{"formula": "bare Cu(111)", "case": "reaction [C5H7O2]* + Ta(NMe2)5 → NMe2* + [C5H7O2]Ta(NMe2)4* (Ta(NMe2)5 = pentakis(dimethylamido)tantalum) at a full inhibitor layer of acetylacetone (enol) (bound by Hacac → C5H7O2* + ½ H2; 2.7 per nm²), less one molecule per cell,, 1.48 nm² cell, gas at 10 Pa", "xc": "transition-state theory on optB88-vdW//r²SCAN+rVV10", "remark": "not checked against measurements; from a constrained structure, not a true saddle; with estimated vibrations", "log10 of the rate constant from the adsorbed state in s⁻¹ at 250 °C": 7.6}
{"formula": "isolated neutral Se–Lu diatomic system", "case": "most stable electronic state found, E = 0 for the dissociated atoms", "xc": "scalar-relativistic LDA", "remark": "not checked against measurements", "interatomic potential energy U(r) at r = 0.8 Å [eV]": 485.7, "interatomic potential energy U(r) at r = 0.9 Å [eV]": 297.6, "interatomic potential energy U(r) at r = 1 Å [eV]": 186.1, "interatomic potential energy U(r) at r = 1.1 Å [eV]": 117.5, "interatomic potential energy U(r) at r = 1.2 Å [eV]": 74.73, "interatomic potential energy U(r) at r = 1.3 Å [eV]": 48.01}
{"formula": "the aqueous cleavage of the Y-O bond of Y(OH)F(H2O)-OY(OH)2(H2O) (a cluster model of Y2O3) by HF2⁻", "case": "3 further explicit waters, etchant at 1 mol/L, a path on which the metal first binds the new group", "xc": "ωB97M-V/C-PCM//B3LYP-D4", "remark": "this method missed its lab check; rough, as its top isn't a saddle; the metal has fewer neighbors than in many solids, so may react far more easily than its film; the metal may hold too few waters; ωB97M-V's barriers on metals are below measured ones; forms with a further bridge, which can be much lower, were left out", "Gibbs free energy barrier at 25 °C (largest rise from the reactants or any preceding minimum) [kJ/mol]": 70.0, "base-10 logarithm of the per-bond Eyring rate in s⁻¹ at 25 °C and an etchant concentration of 1 mol L⁻¹": 0.5}
{"formula": "NH2/NH-terminated β-Si3N4(0001) with 6.0 NH2 nm⁻² and 6.0 NH nm⁻²", "case": "N atom (in C4H12NSi; bonded to H, C and Si; accepting an H bond from N) of the adsorbed product of the step N-H* + SiH2(NHtBu)2 → N-SiH2(NHtBu)* + tBuNH2, areal coverage of 0.67 per square nanometer", "xc": "PBEsol ΔSCF on r²SCAN+rVV10 geometries", "remark": "not checked against measurements; the product may have lower forms", "core-level N 1s binding-energy shift (relative to N bonded to H, C and Si in gaseous SiH2(NHtBu)2) [eV]": -1.16}